Relaxed structures from a DFT study of these cases:
- interstitial O in Pt2Si (I4/mmm)
- interstitial O next to a vacancy of Si in Pt2Si (I4/mmm)
- off-center O on Pt's site in Pt2Si (I4/mmm)

They can include metastable forms and reference structures, such as a clean host or a free molecule. Learned potentials proposed many of the starting structures, and made any amorphous part.

A periodic cell (OPt144Si72), relaxed in r2SCAN:
217
Lattice="11.8364 -11.8364 0 11.8364 11.8364 0 11.8364 0 11.9089" pbc="T T T"
Si 19.74 0.006 0.013
Si 7.904 7.883 0.015
Si 15.786 7.885 0.037
Si 3.958 0.02 0.056
Si 23.671 0.085 0.119
Si 11.819 7.811 0.114
Pt 11.835 -5.93 1.449
Pt 9.858 -3.955 1.447
Pt 13.812 -3.958 1.444
Pt 11.833 -1.973 1.427
Pt 15.793 -1.973 1.444
Pt 13.813 0.011 1.43
Pt 11.834 1.985 1.448
Pt 9.86 -7.894 1.477
Pt 13.813 -7.896 1.479
Pt 7.884 -5.923 1.47
Pt 15.79 -5.924 1.472
Pt 5.92 -3.947 1.499
Pt 17.759 -3.949 1.483
Pt 3.943 -1.972 1.549
Pt 7.878 -1.972 1.452
Pt 19.732 -1.972 1.517
Pt 5.923 0.003 1.509
Pt 9.858 0.01 1.452
Pt 17.758 0.003 1.479
Pt 21.69 0.011 1.545
Pt 3.948 1.98 1.517
Pt 7.884 1.979 1.477
Pt 15.791 1.98 1.461
Pt 19.725 1.979 1.491
Pt 5.919 3.945 1.487
Pt 9.859 3.949 1.483
Pt 17.755 3.948 1.477
Pt 13.813 3.953 1.473
Pt 7.887 5.911 1.499
Pt 15.785 5.915 1.501
Pt 11.836 -9.835 1.559
Pt 1.973 0.004 1.598
Pt 11.834 5.894 1.555
Pt 9.849 7.879 1.551
Pt 13.812 7.884 1.564
Pt 11.821 9.859 1.684
Si 9.848 -5.932 2.944
Si 13.822 -5.934 2.945
Si 9.826 -1.972 2.909
Si 13.83 -1.976 2.897
Si 9.847 1.986 2.949
Si 13.822 1.992 2.934
Si 13.822 -9.844 3.021
Si 17.756 -5.925 2.976
Si 5.923 -1.975 2.989
Si 17.759 -1.975 2.965
Si 21.662 -1.972 3.045
Si 5.921 1.982 2.988
Si 17.758 1.982 2.966
Si 21.683 1.986 3.006
Si 9.848 5.904 3.01
Si 13.822 5.903 3.01
Si 17.756 5.911 2.978
Si 13.83 9.86 3.057
Pt 11.821 -1.978 4.271
Pt 11.834 -5.943 4.399
Pt 9.849 -3.957 4.404
Pt 13.812 -3.952 4.39
Pt 7.896 -1.972 4.438
Pt 15.78 -1.972 4.405
Pt 9.854 0.011 4.41
Pt 13.809 0.004 4.356
Pt 17.76 0.003 4.445
Pt 11.836 2.001 4.395
Pt 15.785 1.98 4.438
Pt 15.791 -9.856 4.494
Pt 13.813 -7.883 4.481
Pt 17.755 -7.888 4.478
Pt 15.785 -5.921 4.453
Pt 19.72 -5.923 4.484
Pt 21.694 -3.955 4.507
Pt 17.756 -3.947 4.455
Pt 19.714 -1.972 4.503
Pt 23.669 -1.973 4.528
Pt 5.922 0.003 4.476
Pt 21.694 0.01 4.503
Pt 25.649 0.011 4.524
Pt 7.888 1.979 4.463
Pt 19.72 1.979 4.477
Pt 23.67 1.985 4.507
Pt 9.86 3.942 4.478
Pt 13.813 3.94 4.475
Pt 17.755 3.945 4.468
Pt 21.696 3.949 4.472
Pt 11.835 5.907 4.505
Pt 15.79 5.912 4.483
Pt 19.723 5.911 4.456
Pt 13.812 7.879 4.51
Pt 17.759 7.887 4.471
Pt 15.793 9.863 4.511
Si 11.819 -4.025 5.84
Si 11.835 0.085 5.836
Si 15.786 -3.951 5.918
Si 7.903 0.006 5.941
Si 15.794 0.02 5.898
Si 19.74 7.883 5.939
Si 15.782 -7.876 5.968
Si 19.731 -7.901 5.967
Si 19.717 -3.954 5.973
Si 23.671 -3.966 5.986
Si 19.718 0.011 5.97
Si 23.667 0.02 5.988
Si 27.629 0.011 5.979
Si 11.841 3.916 5.97
Si 15.783 3.934 5.961
Si 19.73 3.956 5.96
Si 23.672 3.976 5.969
Si 15.792 7.877 5.974
Pt 11.835 -1.975 6.964
Pt 13.848 0.019 7.295
Pt 19.733 -9.876 7.445
Pt 17.76 -7.893 7.449
Pt 15.792 -5.911 7.442
Pt 13.81 -3.93 7.353
Pt 17.755 -3.945 7.44
Pt 15.805 -1.966 7.367
Pt 9.868 -0.04 7.415
Pt 17.756 0.004 7.436
Pt 29.591 0.004 7.446
Pt 11.843 1.938 7.441
Pt 15.804 1.978 7.44
Pt 19.731 1.985 7.449
Pt 17.763 3.951 7.444
Pt 19.729 5.928 7.44
Pt 23.674 5.953 7.442
Pt 17.754 7.885 7.444
Pt 21.701 7.922 7.425
Pt 19.696 9.862 7.405
Pt 21.706 -7.92 7.455
Pt 19.731 -5.929 7.452
Pt 23.675 -5.94 7.458
Pt 21.698 -3.954 7.458
Pt 25.647 -3.956 7.457
Pt 19.723 -1.972 7.455
Pt 23.671 -1.973 7.451
Pt 27.618 -1.974 7.454
Pt 21.697 0.009 7.457
Pt 25.646 0.009 7.461
Pt 23.673 1.994 7.458
Pt 27.616 1.987 7.455
Pt 13.81 3.911 7.46
Pt 21.704 3.973 7.452
Pt 25.643 3.979 7.459
Pt 15.781 5.904 7.452
Si 21.707 -9.929 8.932
Si 17.751 -5.914 8.932
Si 21.7 -5.941 8.932
Si 25.65 -5.946 8.932
Si 14.007 -2.038 8.932
Si 17.727 -1.969 8.932
Si 21.691 -1.972 8.932
Si 25.65 -1.976 8.932
Si 29.597 -1.975 8.932
O 12.401 -1.622 8.932
Si 13.827 1.865 8.932
Si 17.755 1.973 8.932
Si 21.697 1.995 8.932
Si 25.647 2 8.932
Si 29.6 1.973 8.932
Si 17.763 5.917 8.932
Si 21.698 5.973 8.932
Si 25.655 6.007 8.932
Si 21.594 9.857 8.932
Pt 23.68 -9.899 10.422
Pt 21.706 -7.92 10.408
Pt 25.647 -7.926 10.403
Pt 19.731 -5.929 10.411
Pt 23.675 -5.94 10.406
Pt 27.617 -5.933 10.412
Pt 21.698 -3.954 10.405
Pt 25.647 -3.956 10.406
Pt 29.59 -3.951 10.42
Pt 17.755 -3.945 10.423
Pt 19.723 -1.972 10.408
Pt 23.671 -1.973 10.412
Pt 27.618 -1.974 10.409
Pt 17.756 0.004 10.427
Pt 21.697 0.009 10.406
Pt 25.646 0.009 10.402
Pt 29.591 0.004 10.417
Pt 33.541 -0.04 10.449
Pt 15.804 1.978 10.423
Pt 19.731 1.985 10.415
Pt 23.673 1.994 10.406
Pt 27.616 1.987 10.408
Pt 31.569 1.961 10.418
Pt 29.597 3.943 10.414
Pt 17.763 3.951 10.419
Pt 21.704 3.973 10.411
Pt 25.643 3.979 10.405
Pt 19.729 5.928 10.423
Pt 27.629 5.926 10.422
Pt 23.674 5.953 10.422
Pt 21.701 7.922 10.438
Pt 15.805 -1.966 10.496
Pt 31.533 -1.975 10.458
Pt 25.647 7.907 10.51
Pt 13.848 0.019 10.569
Pt 23.671 9.861 10.899
Si 19.731 -7.901 11.896
Si 23.677 -7.92 11.893
Si 19.717 -3.954 11.891
Si 23.671 -3.966 11.877
Si 27.628 -3.96 11.89
Si 19.718 0.011 11.894
Si 23.667 0.02 11.876
Si 27.629 0.011 11.885
Si 15.783 3.934 11.902
Si 19.73 3.956 11.903
Si 23.672 3.976 11.894
Si 27.618 3.96 11.895

A periodic cell (OPt144Si72), relaxed in r2SCAN:
217
Lattice="11.8364 -11.8364 0 11.8364 11.8364 0 11.8364 0 11.9089" pbc="T T T"
Si 11.836 -11.673 0
O 11.836 -9.864 0
Si 11.836 -8.054 0
Si 7.955 -7.886 0
Si 15.718 -7.886 0
Si 7.891 -3.962 0
Si 11.836 -3.985 0
Si 15.782 -3.962 0
Si 3.945 -3.929 0
Si 19.727 -3.929 0
Si 3.882 -0.005 0
Si 7.87 -0.01 0
Si 11.836 -0.021 0
Si 15.803 -0.01 0
Si 19.791 -0.005 0
Si 7.87 3.955 0
Si 11.836 3.967 0
Si 15.803 3.955 0
Si 11.836 7.931 0
Pt 9.891 -7.914 1.533
Pt 13.782 -7.914 1.533
Pt 7.898 -5.922 1.492
Pt 11.836 -5.949 1.483
Pt 15.775 -5.922 1.492
Pt 9.867 -3.965 1.483
Pt 13.806 -3.965 1.483
Pt 5.918 -3.945 1.485
Pt 17.755 -3.945 1.485
Pt 3.938 -1.969 1.492
Pt 7.884 -1.981 1.479
Pt 11.836 -1.989 1.472
Pt 15.788 -1.981 1.479
Pt 19.734 -1.969 1.492
Pt 1.946 0.023 1.533
Pt 5.899 -0.001 1.479
Pt 9.857 -0.009 1.47
Pt 13.816 -0.009 1.47
Pt 17.774 -0.001 1.479
Pt 21.727 0.023 1.533
Pt 3.933 1.973 1.486
Pt 7.874 1.973 1.47
Pt 11.836 1.973 1.464
Pt 15.799 1.973 1.47
Pt 19.74 1.973 1.486
Pt 5.899 3.946 1.479
Pt 17.774 3.946 1.479
Pt 9.857 3.954 1.47
Pt 13.816 3.954 1.47
Pt 7.884 5.926 1.479
Pt 11.836 5.934 1.472
Pt 15.788 5.926 1.479
Pt 9.867 7.91 1.483
Pt 13.806 7.91 1.483
Pt 11.836 9.895 1.483
Pt 23.673 1.973 2.113
Si 9.84 1.973 2.935
Si 13.832 1.973 2.935
Si 9.874 -5.935 2.986
Si 13.798 -5.935 2.986
Si 17.747 -5.917 2.969
Si 5.91 -1.974 2.969
Si 9.855 -1.995 2.954
Si 13.818 -1.995 2.954
Si 17.762 -1.974 2.969
Si 21.711 -1.956 2.986
Si 5.896 1.973 2.967
Si 17.777 1.973 2.967
Si 9.855 5.941 2.954
Si 13.818 5.941 2.954
Si 17.762 5.919 2.969
Si 13.798 9.881 2.986
Si 13.948 -9.864 3.107
Si 21.561 1.973 3.107
Pt 19.726 -5.904 4.447
Pt 7.89 -1.987 4.447
Pt 11.836 -1.994 4.42
Pt 15.783 -1.987 4.447
Pt 9.855 -0.009 4.412
Pt 13.817 -0.009 4.412
Pt 7.884 1.973 4.42
Pt 11.836 1.973 4.361
Pt 15.789 1.973 4.42
Pt 9.855 3.955 4.412
Pt 13.817 3.955 4.412
Pt 11.836 5.94 4.42
Pt 15.783 5.933 4.447
Pt 13.819 -7.887 4.537
Pt 17.755 -7.882 4.459
Pt 11.836 -5.929 4.493
Pt 15.783 -5.915 4.469
Pt 9.865 -3.956 4.462
Pt 13.807 -3.956 4.462
Pt 17.755 -3.945 4.461
Pt 21.702 -3.935 4.462
Pt 19.726 -1.976 4.469
Pt 23.673 -1.962 4.493
Pt 5.918 -0.009 4.459
Pt 17.755 -0.009 4.459
Pt 21.69 -0.004 4.537
Pt 25.656 -0.004 4.537
Pt 21.69 3.95 4.537
Pt 17.755 3.954 4.459
Pt 19.726 5.922 4.469
Pt 13.807 7.901 4.462
Pt 17.755 7.891 4.461
Pt 15.783 9.86 4.469
Pt 15.826 -9.864 4.559
Pt 19.683 1.973 4.559
Pt 23.673 1.973 4.745
Si 19.718 -7.865 5.918
Si 7.881 -0.025 5.918
Si 11.836 -0.044 5.866
Si 15.791 -0.025 5.918
Si 11.836 3.99 5.866
Si 15.791 3.971 5.918
Si 15.791 -7.865 5.991
Si 11.836 -3.945 5.954
Si 15.783 -3.945 5.954
Si 19.726 -3.945 5.954
Si 23.673 -3.945 5.954
Si 19.718 -0.025 5.991
Si 23.673 -0.044 6.043
Si 27.628 -0.025 5.991
Si 19.718 3.971 5.991
Si 23.673 3.99 6.043
Si 15.783 7.891 5.954
Si 19.726 7.891 5.954
Pt 11.836 1.973 7.164
Pt 19.683 -9.864 7.35
Pt 15.826 1.973 7.35
Pt 17.755 -7.882 7.45
Pt 21.69 -7.887 7.372
Pt 19.726 -5.915 7.44
Pt 23.673 -5.929 7.416
Pt 21.702 -3.956 7.447
Pt 25.644 -3.956 7.447
Pt 13.807 -3.935 7.447
Pt 17.755 -3.945 7.448
Pt 11.836 -1.962 7.416
Pt 15.783 -1.976 7.44
Pt 9.854 -0.004 7.372
Pt 13.819 -0.004 7.372
Pt 17.755 -0.009 7.45
Pt 29.591 -0.009 7.45
Pt 13.819 3.95 7.372
Pt 17.755 3.954 7.45
Pt 15.783 5.922 7.44
Pt 17.755 7.891 7.448
Pt 21.702 7.901 7.447
Pt 19.726 9.86 7.44
Pt 15.783 -5.904 7.462
Pt 19.726 -1.987 7.462
Pt 23.673 -1.994 7.489
Pt 27.619 -1.987 7.462
Pt 21.692 -0.009 7.497
Pt 25.654 -0.009 7.497
Pt 19.721 1.973 7.489
Pt 23.673 1.973 7.548
Pt 27.625 1.973 7.489
Pt 21.692 3.955 7.497
Pt 25.654 3.955 7.497
Pt 19.726 5.933 7.462
Pt 23.673 5.94 7.489
Si 21.561 -9.864 8.802
Si 13.948 1.973 8.802
Si 17.762 -5.917 8.94
Si 21.711 -5.935 8.923
Si 25.635 -5.935 8.923
Si 13.798 -1.956 8.923
Si 17.747 -1.974 8.94
Si 29.599 -1.974 8.94
Si 17.732 1.973 8.942
Si 29.614 1.973 8.942
Si 17.747 5.919 8.94
Si 21.711 9.881 8.923
Si 21.691 -1.995 8.955
Si 25.654 -1.995 8.955
Si 21.677 1.973 8.974
Si 25.669 1.973 8.974
Si 21.691 5.941 8.955
Si 25.654 5.941 8.955
Pt 11.836 1.973 9.796
Pt 21.727 -7.914 10.376
Pt 25.619 -7.914 10.376
Pt 19.734 -5.922 10.417
Pt 23.673 -5.949 10.426
Pt 27.611 -5.922 10.417
Pt 21.703 -3.965 10.426
Pt 25.642 -3.965 10.426
Pt 17.755 -3.945 10.424
Pt 29.591 -3.945 10.424
Pt 15.775 -1.969 10.417
Pt 19.721 -1.981 10.43
Pt 23.673 -1.989 10.437
Pt 27.625 -1.981 10.43
Pt 31.571 -1.969 10.417
Pt 13.782 0.023 10.376
Pt 17.735 -0.001 10.43
Pt 21.693 -0.009 10.438
Pt 25.652 -0.009 10.438
Pt 29.61 -0.001 10.43
Pt 33.563 0.023 10.376
Pt 15.769 1.973 10.422
Pt 19.71 1.973 10.439
Pt 23.673 1.973 10.445
Pt 27.635 1.973 10.439
Pt 31.577 1.973 10.422
Pt 17.735 3.946 10.43
Pt 29.61 3.946 10.43
Pt 21.693 3.954 10.438
Pt 25.652 3.954 10.438
Pt 19.721 5.926 10.43
Pt 23.673 5.934 10.437
Pt 27.625 5.926 10.43
Pt 21.703 7.91 10.426
Pt 25.642 7.91 10.426
Pt 23.673 9.895 10.426

A periodic cell (OPt144Si71), relaxed in r2SCAN:
216
Lattice="11.8364 -11.8364 0 11.8364 11.8364 0 11.8364 0 11.9089" pbc="T T T"
O 13.126 -10.535 0
Si 7.891 -7.876 0
Si 11.819 -7.913 0
Si 3.96 -3.946 0
Si 7.897 -3.939 0
Si 11.831 -3.939 0
Si 15.771 -3.949 0
Si 3.924 -0.017 0
Si 7.898 -0.005 0
Si 11.836 0 0
Si 15.773 0.003 0
Si 19.778 0.006 0
Si 3.921 3.922 0
Si 7.887 3.935 0
Si 11.839 3.937 0
Si 15.781 3.944 0
Si 7.88 7.88 0
Si 11.842 7.941 0
Pt 9.852 -7.873 1.491
Pt 13.794 -7.891 1.498
Pt 7.89 -5.91 1.495
Pt 11.831 -5.915 1.486
Pt 15.777 -5.924 1.483
Pt 17.746 -3.95 1.484
Pt 5.927 -3.946 1.495
Pt 9.865 -3.94 1.497
Pt 13.805 -3.944 1.491
Pt 3.964 -1.984 1.49
Pt 7.896 -1.972 1.497
Pt 11.835 -1.97 1.498
Pt 15.777 -1.971 1.485
Pt 19.722 -1.978 1.47
Pt 5.922 -0.006 1.486
Pt 9.866 -0.001 1.499
Pt 13.807 0.001 1.498
Pt 17.76 0.003 1.472
Pt 21.725 -0.001 1.454
Pt 3.946 1.958 1.498
Pt 7.893 1.968 1.491
Pt 11.837 1.97 1.499
Pt 15.78 1.973 1.491
Pt 19.726 1.982 1.476
Pt 5.913 3.94 1.482
Pt 9.865 3.941 1.485
Pt 13.809 3.944 1.491
Pt 17.753 3.951 1.488
Pt 7.886 5.91 1.484
Pt 11.839 5.924 1.472
Pt 15.787 5.916 1.488
Pt 9.858 7.885 1.47
Pt 13.818 7.89 1.476
Pt 11.835 9.889 1.454
Pt 11.791 -9.877 1.574
Pt 1.96 -0.047 1.566
Si 21.723 -1.949 2.915
Si 13.814 -9.861 2.988
Si 9.864 -5.909 2.986
Si 13.804 -5.917 2.974
Si 17.749 -5.923 2.97
Si 5.928 -1.973 2.986
Si 9.863 -1.973 2.993
Si 13.804 -1.972 2.985
Si 17.753 -1.97 2.961
Si 5.92 1.967 2.974
Si 9.865 1.968 2.985
Si 13.808 1.972 2.986
Si 17.755 1.975 2.967
Si 21.695 1.963 2.96
Si 9.866 5.917 2.961
Si 13.812 5.919 2.967
Si 17.758 5.922 2.983
Si 13.8 9.861 2.958
Pt 21.702 -3.937 4.426
Pt 19.736 -1.97 4.426
Pt 23.672 -1.97 4.44
Pt 17.756 0 4.447
Pt 21.703 -0.001 4.441
Pt 19.73 1.974 4.45
Pt 11.836 5.92 4.447
Pt 13.81 7.894 4.449
Pt 15.787 -9.862 4.471
Pt 13.811 -7.886 4.471
Pt 17.757 -7.891 4.46
Pt 11.835 -5.915 4.472
Pt 15.782 -5.916 4.46
Pt 19.729 -5.918 4.452
Pt 9.864 -3.944 4.492
Pt 13.806 -3.945 4.475
Pt 17.755 -3.944 4.452
Pt 7.893 -1.973 4.491
Pt 11.835 -1.974 4.489
Pt 15.784 -1.975 4.459
Pt 5.921 -0.002 4.472
Pt 9.862 -0.001 4.489
Pt 13.809 -0.001 4.48
Pt 25.652 0.001 4.485
Pt 7.891 1.969 4.475
Pt 11.835 1.973 4.481
Pt 15.785 1.974 4.47
Pt 23.674 1.979 4.486
Pt 9.861 3.947 4.459
Pt 13.811 3.948 4.471
Pt 17.758 3.947 4.465
Pt 21.697 3.947 4.467
Pt 15.783 5.922 4.465
Pt 19.728 5.924 4.48
Pt 17.76 7.892 4.48
Pt 15.783 9.861 4.466
Si 19.732 -3.94 5.928
Si 23.671 -3.947 5.932
Si 19.726 -0.002 5.932
Si 23.67 -0.003 5.939
Si 15.789 -7.884 5.955
Si 19.727 -7.891 5.953
Si 11.835 -3.947 5.977
Si 15.782 -3.945 5.953
Si 7.889 -0.002 5.977
Si 11.834 -0.003 5.97
Si 15.793 -0.006 5.951
Si 27.629 -0.006 5.958
Si 19.727 3.946 5.956
Si 11.83 3.957 5.951
Si 15.789 3.953 5.954
Si 23.667 3.957 5.958
Si 15.782 7.891 5.956
Si 19.732 7.896 5.981
Pt 17.758 -7.889 7.444
Pt 21.697 -7.889 7.442
Pt 15.783 -5.915 7.444
Pt 19.728 -5.913 7.429
Pt 23.671 -5.915 7.437
Pt 17.76 -3.944 7.429
Pt 21.7 -3.944 7.417
Pt 25.642 -3.945 7.434
Pt 15.783 -1.976 7.443
Pt 19.729 -1.973 7.418
Pt 23.672 -1.974 7.42
Pt 27.62 -1.975 7.45
Pt 13.815 0.001 7.424
Pt 17.757 -0.002 7.437
Pt 21.698 -0.001 7.42
Pt 25.646 -0.001 7.429
Pt 11.837 1.979 7.423
Pt 15.787 1.975 7.438
Pt 19.728 1.969 7.434
Pt 23.672 1.973 7.428
Pt 27.621 1.974 7.439
Pt 17.757 3.945 7.449
Pt 21.698 3.947 7.45
Pt 25.647 3.948 7.438
Pt 13.811 3.951 7.438
Pt 15.782 5.921 7.448
Pt 19.73 -9.862 7.459
Pt 13.81 -3.942 7.46
Pt 11.836 -1.97 7.469
Pt 9.866 -0.001 7.468
Pt 29.592 0 7.462
Pt 19.729 5.919 7.457
Pt 23.673 5.92 7.462
Pt 17.755 7.892 7.457
Pt 21.702 7.9 7.483
Pt 19.736 9.866 7.483
Si 21.695 -9.873 8.949
Si 17.758 -5.914 8.926
Si 21.7 -5.909 8.923
Si 25.64 -5.917 8.935
Si 17.764 -1.973 8.923
Si 21.7 -1.973 8.915
Si 25.64 -1.972 8.924
Si 29.59 -1.97 8.948
Si 13.814 1.975 8.921
Si 17.756 1.967 8.935
Si 21.701 1.968 8.924
Si 25.644 1.972 8.922
Si 29.592 1.975 8.941
Si 17.749 5.913 8.939
Si 21.702 5.917 8.948
Si 25.648 5.919 8.941
Si 13.8 -1.975 8.95
Si 21.723 9.887 8.994
Pt 23.627 -9.877 10.335
Pt 13.796 -0.047 10.343
Pt 21.689 -7.873 10.418
Pt 25.63 -7.891 10.411
Pt 19.726 -5.91 10.414
Pt 23.667 -5.915 10.423
Pt 27.613 -5.924 10.426
Pt 29.582 -3.95 10.425
Pt 17.763 -3.946 10.414
Pt 21.701 -3.94 10.412
Pt 25.641 -3.944 10.418
Pt 15.8 -1.984 10.418
Pt 19.733 -1.972 10.412
Pt 23.671 -1.97 10.41
Pt 27.614 -1.971 10.424
Pt 31.558 -1.978 10.439
Pt 17.758 -0.006 10.423
Pt 21.703 -0.001 10.41
Pt 25.643 0.001 10.411
Pt 29.597 0.003 10.437
Pt 15.782 1.958 10.411
Pt 19.729 1.968 10.418
Pt 23.673 1.97 10.41
Pt 27.617 1.973 10.418
Pt 31.563 1.982 10.432
Pt 17.749 3.94 10.426
Pt 21.701 3.941 10.424
Pt 25.645 3.944 10.417
Pt 29.589 3.951 10.421
Pt 19.722 5.91 10.425
Pt 23.676 5.924 10.437
Pt 27.623 5.916 10.421
Pt 21.695 7.885 10.439
Pt 25.655 7.89 10.433
Pt 33.562 -0.001 10.454
Pt 23.671 9.889 10.455

A periodic cell (OPt144Si71), relaxed in r2SCAN:
216
Lattice="11.8364 -11.8364 0 11.8364 11.8364 0 11.8364 0 11.9089" pbc="T T T"
Si 11.823 -7.996 0
Si 15.776 -7.884 0
Si 7.885 -3.967 0
Si 11.842 -3.961 0
Si 15.785 -3.939 0
Si 19.714 -3.864 0
Si 3.862 0 0
Si 7.879 0 0
Si 11.851 0 0
Si 15.803 0 0
Si 19.694 0 0
O 21.368 0 0
Si 15.785 3.939 0
Si 19.714 3.864 0
Si 7.885 3.967 0
Si 11.842 3.961 0
Si 15.776 7.884 0
Si 11.823 7.996 0
Pt 11.824 -9.889 1.527
Pt 9.852 -7.908 1.483
Pt 13.805 -7.895 1.473
Pt 7.886 -5.941 1.476
Pt 11.832 -5.944 1.468
Pt 15.777 -5.917 1.486
Pt 5.917 -3.957 1.48
Pt 9.863 -3.96 1.474
Pt 13.809 -3.95 1.484
Pt 17.744 -3.941 1.489
Pt 3.934 -1.975 1.47
Pt 7.886 -1.978 1.474
Pt 11.842 -1.978 1.48
Pt 15.788 -1.968 1.493
Pt 1.91 0 1.453
Pt 5.9 0 1.463
Pt 9.865 0 1.48
Pt 13.815 0 1.486
Pt 17.761 0 1.514
Pt 3.934 1.975 1.47
Pt 7.886 1.978 1.474
Pt 11.842 1.978 1.48
Pt 15.788 1.968 1.493
Pt 13.809 3.95 1.484
Pt 17.744 3.941 1.489
Pt 5.917 3.957 1.48
Pt 9.863 3.96 1.474
Pt 7.886 5.941 1.476
Pt 11.832 5.944 1.468
Pt 15.777 5.917 1.486
Pt 9.852 7.908 1.483
Pt 13.805 7.895 1.473
Pt 11.824 9.889 1.527
Pt 19.731 -1.961 1.575
Pt 19.731 1.961 1.575
Pt 21.745 0 1.984
Si 13.779 -9.888 2.938
Si 5.903 -1.98 2.948
Si 5.903 1.98 2.948
Si 13.779 9.888 2.938
Si 9.863 -5.938 2.96
Si 13.805 -5.924 2.963
Si 17.753 -5.905 2.97
Si 9.868 -1.992 2.951
Si 13.826 -1.978 2.971
Si 17.758 -1.972 3.004
Si 9.868 1.992 2.951
Si 13.826 1.978 2.971
Si 17.758 1.972 3.004
Si 9.863 5.938 2.96
Si 13.805 5.924 2.963
Si 17.753 5.905 2.97
Si 21.728 -2.066 3.073
Si 21.728 2.066 3.073
Pt 15.769 -9.864 4.431
Pt 13.812 -7.894 4.441
Pt 17.743 -7.888 4.445
Pt 9.866 -3.954 4.435
Pt 7.884 -1.982 4.422
Pt 11.845 -1.982 4.437
Pt 5.904 0 4.415
Pt 9.866 0 4.407
Pt 7.884 1.982 4.422
Pt 11.845 1.982 4.437
Pt 9.866 3.954 4.435
Pt 13.812 7.894 4.441
Pt 17.743 7.888 4.445
Pt 15.769 9.864 4.431
Pt 11.843 -5.919 4.452
Pt 15.78 -5.916 4.461
Pt 19.722 -5.915 4.457
Pt 21.703 -3.974 4.525
Pt 13.82 -3.949 4.461
Pt 17.75 -3.946 4.479
Pt 15.786 -1.971 4.488
Pt 19.731 -1.979 4.533
Pt 23.687 -1.981 4.522
Pt 13.825 0 4.453
Pt 17.759 0 4.508
Pt 25.638 0 4.456
Pt 15.786 1.971 4.488
Pt 19.731 1.979 4.533
Pt 23.687 1.981 4.522
Pt 13.82 3.949 4.461
Pt 17.75 3.946 4.479
Pt 21.703 3.974 4.525
Pt 11.843 5.919 4.452
Pt 15.78 5.916 4.461
Pt 19.722 5.915 4.457
Pt 21.713 0 4.66
Si 15.776 -7.89 5.939
Si 19.712 -7.88 5.925
Si 11.859 -3.961 5.936
Si 7.863 0 5.885
Si 11.875 0 5.899
Si 27.615 0 5.927
Si 11.859 3.961 5.936
Si 15.776 7.89 5.939
Si 19.712 7.88 5.925
Si 19.712 -3.956 5.984
Si 23.696 -3.961 5.973
Si 15.776 -3.946 5.97
Si 15.779 0 5.982
Si 19.699 0 6.023
Si 23.711 0 6.01
Si 15.776 3.946 5.97
Si 19.712 3.956 5.984
Si 23.696 3.961 5.973
Pt 9.877 0 7.249
Pt 19.731 -9.857 7.376
Pt 17.75 -7.89 7.43
Pt 21.703 -7.862 7.384
Pt 15.78 -5.921 7.448
Pt 25.656 -3.949 7.447
Pt 11.851 -1.981 7.387
Pt 27.622 -1.971 7.421
Pt 29.596 0 7.401
Pt 11.851 1.981 7.387
Pt 27.622 1.971 7.421
Pt 25.656 3.949 7.447
Pt 15.78 5.921 7.448
Pt 17.75 7.89 7.43
Pt 21.703 7.862 7.384
Pt 19.731 9.857 7.376
Pt 19.722 -5.921 7.452
Pt 23.679 -5.919 7.457
Pt 21.702 -3.954 7.474
Pt 13.812 -3.942 7.468
Pt 17.743 -3.949 7.464
Pt 15.769 -1.972 7.477
Pt 19.721 -1.982 7.487
Pt 23.681 -1.982 7.472
Pt 13.801 0 7.453
Pt 17.741 0 7.494
Pt 21.703 0 7.502
Pt 25.662 0 7.456
Pt 15.769 1.972 7.477
Pt 19.721 1.982 7.487
Pt 23.681 1.982 7.472
Pt 13.812 3.942 7.468
Pt 17.743 3.949 7.464
Pt 21.702 3.954 7.474
Pt 19.722 5.921 7.452
Pt 23.679 5.919 7.457
Si 21.728 -9.771 8.836
Si 21.728 9.771 8.836
Si 17.753 -5.931 8.939
Si 21.699 -5.938 8.949
Si 25.641 -5.924 8.946
Si 25.662 -1.978 8.938
Si 29.594 -1.972 8.905
Si 25.662 1.978 8.938
Si 29.594 1.972 8.905
Si 17.753 5.931 8.939
Si 21.699 5.938 8.949
Si 25.641 5.924 8.946
Si 17.739 -1.98 8.961
Si 21.704 -1.992 8.958
Si 13.779 -1.949 8.971
Si 13.779 1.949 8.971
Si 17.739 1.98 8.961
Si 21.704 1.992 8.958
Pt 9.909 0 9.925
Pt 31.567 -1.961 10.334
Pt 31.567 1.961 10.334
Pt 23.66 -9.889 10.382
Pt 21.688 -7.908 10.426
Pt 25.641 -7.895 10.436
Pt 19.723 -5.941 10.433
Pt 23.668 -5.944 10.441
Pt 27.613 -5.917 10.423
Pt 17.753 -3.957 10.428
Pt 21.699 -3.96 10.435
Pt 25.646 -3.95 10.425
Pt 29.58 -3.941 10.419
Pt 15.771 -1.975 10.439
Pt 19.723 -1.978 10.435
Pt 23.679 -1.978 10.429
Pt 27.625 -1.968 10.416
Pt 17.737 0 10.446
Pt 21.701 0 10.429
Pt 25.652 0 10.423
Pt 29.598 0 10.395
Pt 15.771 1.975 10.439
Pt 19.723 1.978 10.435
Pt 23.679 1.978 10.429
Pt 27.625 1.968 10.416
Pt 25.646 3.95 10.425
Pt 29.58 3.941 10.419
Pt 17.753 3.957 10.428
Pt 21.699 3.96 10.435
Pt 19.723 5.941 10.433
Pt 23.668 5.944 10.441
Pt 27.613 5.917 10.423
Pt 21.688 7.908 10.426
Pt 25.641 7.895 10.436
Pt 23.66 9.889 10.382
Pt 13.747 0 10.456
